DFT results

Within r²SCAN molecular dynamics, a recoiling N atom in BN (hexagonal BN structure, bonded to 3 B, 192-atom cell at 0 K, at r2SCAN+rVV10's lattice, kicked about 3° off [0001], 88° from pointing at a bonded neighbour, on a line that passes 0.2 Å from the B atom 3.2 Å ahead, one trajectory after a recoil of 32.6 eV) is found to have a residual B vacancy count of 0.00, a residual N vacancy count of 1, a number of surviving interstitials, off-site atoms and antisites of 2, a number of replacement atoms (excluding antisites) of 0.00 and a final PKA distance d_final from its starting site of 2.6 angstrom.
Within r²SCAN+rVV10, the polar Pca2₁ phase of Hf0.5Zr0.5O2 with 6.25 cat.% Mg and 6.25 cat.% W (0 GPa, one Hf14Zr14Mg2W2O64 quasirandom supercell, spatially uniform +P to −P switching, tetragonal pathway) (remark: not checked against measurements; the tetragonal structure is distorted) is found to have a switching barrier Eb of 44.9 meV per formula unit, an E_reversed − E_initial (dopants fixed in place) of -3.0 meV per formula unit and a ferroelectric polarization Ps along c, half of the total reversal 2P_s of 53.1 μC cm⁻².
Within PBEsol, the band of the O-H stretch of hydrogen-bonded OH bonded to Ga and In (the lower in wavenumber of 2 such; one mode per cell) at the reacting site before the step O-H* + O-WF5* → (O)2WF4* + HF (earlier: WF6 binds at O-H and loses F as HF) on amorphous InGaZnO4 with 6.9 OH per nm² (1.2 nm² cell) (remark: such values missed their lab check in r2SCAN+rVV10; one small patch, and a learned potential made the glass) is found to have a harm. freq. of 2998 cm⁻¹.
an extra F atom in amorphous Ta50C25N25 (in one cell, at the highest saddle of the easiest endless path, with nearby atoms Ta 2.10, Ta 2.19, Ta 2.24, C 2.36, Ta 2.40, Ta 2.57 Å away, without zero-point energy) was studied in PBEsol on rescaled r²SCAN geometries (remark: not checked against measurements; the glass itself settled at a site, which makes this unsure; a most stable site has a host atom moved to another place, and a lower one may have been missed; for H in metallic glasses such barriers are mostly above the measured ones; a learned potential made the glass), where its diffusion energy barrier equals 2.32 eV.
Within r²SCAN molecular dynamics, one impact of a neutral 25 eV Ne atom on reconstructed adsorbate-free β-Si3N4(0001) (incidence along the surface normal, lateral distance 1.78 Å to the N atom 0.8 Å below the top and 0.46 Å to the Si atom 1.9 Å below the top, slab temperature 0 K) (remark: one trajectory, not a mean) is found to have a maximum depth d_max of Ne below the topmost host atom (negative above it) of 1.04 angstrom, a smallest projectile–N internuclear distance during the collision of 1.70 angstrom, a smallest projectile–Si internuclear distance during the collision of 1.23 angstrom, a maximum recoil energy of any Si target atom of 6.03 eV and a maximum recoil energy of any N target atom of 3.78 eV.
Within r²SCAN+rVV10, the reaction O-Zr(NMe2)3* + H2O → O-Zr(NMe2)2(OH)* + HNMe2 (co-reactant's ligand exchange; following O-H* + Zr(NMe2)4 → O-Zr(NMe2)3* + HNMe2; the grafted Zr is bonded to two O of the surface) on hydroxylated m-HfO2(-111), OH_t = 2.3 nm⁻² and OH_br = 2.3 nm⁻² (t = terminal, br = bridging) (1.31 nm² supercell) (remark: this method missed its lab check on barriers; the barrier may be largely the molecule's release from another site) is found to have an energy barrier measured from the adsorbed state of 1.38 eV, a relative energy of the transition state (zero = separated reactants) of 0.02 eV and an energy barrier of the reverse surface reaction, from adsorbed products of 1.25 eV.
The band of the scissor of NH2 bonded to N and Rh (one mode per cell) at the reacting site after the step N2H4 → NHNH2* + H* (N2H4 dissociates at a bond to H) on bare Rh(111) (1.0 nm² cell) was studied in rev-vdW-DF2 (remark: not checked against measurements; the product may have lower forms), where its surface-normal component of the infrared intensity per cell equals 16 km/mol.
the reaction Ti(N(CH3)2)4* + H* → Ti(N(CH3)2)3* + HN(CH3)2* on Si/Ti-terminated C54-TiSi2(131) (axes a < b < c) was studied in harmonic transition-state theory on r²SCAN+rVV10//rev-vdW-DF2 (remark: the same calculation in rev-vdW-DF2 missed its lab check on barriers; only an estimate, as no saddle converged), where its log10 of the forward rate coefficient in s⁻¹ per surface site at 200 °C, for unit coverages of the reactants equals 5.2, its log10 of the forward rate coefficient in s⁻¹ per surface site at 300 °C, for unit coverages of the reactants equals 6.9, its log10 of the forward rate coefficient in s⁻¹ per surface site at 400 °C, for unit coverages of the reactants equals 8.1 and its log10 of the reverse rate constant in s⁻¹ at 300 °C, per site at unit coverages equals -11.3.